First-principles data

## Ir2ZnGe (#225)
a learned potential, quasi-harmonic to first order, on a structure that the potential relaxed and DFT didn't results
direction-averaged linear CTE at 300 K (MLIP): 9.5 10⁻⁶/K
average coefficient of linear thermal expansion between 300 and 1000 K from a machine-learned interatomic potential: 9.8 10⁻⁶/K
average Grüneisen parameter at 300 K from a machine-learning potential: 2.35
MLIP-predicted isochoric thermal pressure coefficient at 300 K: 6.77 MPa/K
a-axis CTE at 300 K (MLIP): 9.5 10⁻⁶/K
linear thermal expansion coefficient along the b axis at 300 K from a machine-learned potential: 9.5 10⁻⁶/K

## skutterudite-type NiP3
a learned potential, quasi-harmonic to first order, on a structure that the potential relaxed and DFT didn't results
direction-averaged linear CTE at 300 K (MLIP): 7.1 10⁻⁶/K
average coefficient of linear thermal expansion between 300 and 1000 K from a machine-learned interatomic potential: 8.1 10⁻⁶/K
average Grüneisen parameter at 300 K from a machine-learning potential: 1.12
MLIP-predicted isochoric thermal pressure coefficient at 300 K: 2.64 MPa/K
a-axis CTE at 300 K (MLIP): 7.1 10⁻⁶/K
linear thermal expansion coefficient along the b axis at 300 K from a machine-learned potential: 7.1 10⁻⁶/K